Calculated properties

## Sn4IrRh3La2 [P-4m2]
r²SCAN results
Bader partial charge averaged over La sites: 1.62 e
Bader partial charge averaged over Rh sites: -1.04 e
Bader partial charge averaged over Ir sites: -1.16 e
Bader partial charge averaged over Sn sites: 0.26 e

## Ca3Sr2Ba2 [P-1]
r²SCAN results
elastic constant C11: 28.0 GPa
elastic constant C12: 5.3 GPa
elastic constant C13: 1.8 GPa
elastic constant C22: 24.2 GPa
elastic constant C23: 7.7 GPa
elastic constant C33: 28.5 GPa

## ThIrIn5 [P4/mmm]
r²SCAN results
color coordinate L*: 79
a* coordinate in CIELAB color space: 1
yellowness (b*): 1
chroma C*: 1

## Zn3Ca2Sr2 [R-3m]
r²SCAN results
interband contribution to ε2 at 0.5 eV: 119
interband contribution to ε2 at 0.75 eV: 64
interband contribution to ε2 at 1 eV: 31
interband contribution to ε2 at 1.25 eV: 19
interband contribution to ε2 at 1.5 eV: 9.9
interband contribution to ε2 at 2 eV: 7.5